Computed values

1. Ga23GdB8N32 (space group P1): r²SCAN bulk modulus 191 GPa
2. boron nitride (space group P63/mmc): a fit to the RPA's screening (on r²SCAN's bands) inverse range of the screening 1.39 Å⁻¹
3. Nb16CrNi7O48 (space group C2): r²SCAN+U density 5.59 g/cm³, energy above competing phases 7 meV/atom
4. AuK2RbO (space group I212121): r²SCAN volume 30.1 Å³ per atom
5. (10-10) Sn4RhCo3 surface (space group P-62m): r²SCAN surface energy 1.28 J/m²
6. aluminum telluride (space group P61): r²SCAN theoretical band gap 1.51 eV; vs experimental value: Al2Te3 (phase not stated): band gap 2.4 eV
7. Rh2Lu2CaGeSi2 (space group Cmcm): r²SCAN bulk modulus 99 GPa
8. Sc2GeO5 (space group C2/c): r²SCAN shear modulus 67 GPa, Young's modulus 176 GPa
9. (011) Al2PtRuLa2 surface (space group Pmc21): RPBE adsorption energy of whole N2 in RPBE -0.56 eV
10. Pd6AuAl (space group P4/mmm): r²SCAN magnetic moment 0.00 μB per atom
11. (112) Al2GaZr surface (space group P4/mmm): PBEsol work function 4.24 eV
12. ScPt4Al (space group I4/mmm): r²SCAN magnetic moment 0.00 μB per atom
13. potassium dimolybdate (space group P-1): PBEsol shear modulus 13 GPa, Young's modulus 33 GPa
14. (110) Co2MnTa surface (space group Fm-3m): r²SCAN surface energy 2.81 J/m²
15. (110) CuPt6Ge surface (space group Fm-3m): r²SCAN surface energy 1.68 J/m²
16. monoclinic yttrium oxytungstate: r²SCAN shear modulus 79 GPa, Young's modulus 205 GPa
17. ZrScMgLi3N4 (space group Cm): r²SCAN magnetic moment 0.00 μB per atom
18. NaLi2Tl3Cu2In2S10 (space group C2): r²SCAN volume 23.4 Å³ per atom
19. Bi2CuNd (space group P4/nmm): r²SCAN+rVV10 density 10.23 g/cm³, energy above competing phases 24 meV/atom, states at Fermi level 0.26 per eV per atom
20. CsMo30Sb12P24 (space group Pm): r²SCAN+rVV10 formation energy -0.50 eV per atom
21. CaHfGeO5 (space group C2/c), (100) surface: r²SCAN ionization energy 6.73 eV
22. Na11CuSi12O12N12 (space group P1): r²SCAN+rVV10 bulk modulus 111 GPa
23. gallium arsenate (space group Cmcm): r²SCAN+rVV10, averaged at 300 K mean hole mass 1.94 mₑ
24. WMoN4H4 (space group P-6m2): r²SCAN+rVV10 shear modulus 77 GPa, Young's modulus 183 GPa
25. Ir3Os7La10Si10 (space group P-4m2): r²SCAN mean surface energy of the equilibrium shape 0.83 J/m², share of the equilibrium shape on its main form of face 60 %, flatness of the equilibrium shape 3.08, elongation of the equilibrium shape 1, sphericity of the equilibrium shape 0.74, formation energy of a 5 nm particle -0.628 eV per atom
26. WTi5Zr3AlO20 (space group P-1): DD-r²SCANH with spin-orbit coupling theoretical band gap 2.08 eV
27. Zn3CuB6O13 (space group Cm): r²SCAN+U shear modulus 89 GPa, Young's modulus 233 GPa
28. (001) Al4SiC4 surface (space group Pnnm): r²SCAN surface energy 2.07 J/m²
29. SiOS3 (space group I-4): r²SCAN+rVV10 formation energy -1.04 eV per atom
30. V4CoLiO8 (space group Imm2): r²SCAN+U magnetic moment 0.29 μB per atom
31. Cu7Se4 (space group Pnma): r²SCAN density 6.65 g/cm³, energy above competing phases 33 meV/atom, cohesive energy 3.54 eV/atom, states at Fermi level 0.37 per eV per atom
32. Ti17N18 (space group P3m1): r²SCAN+rVV10 volume 9.5 Å³ per atom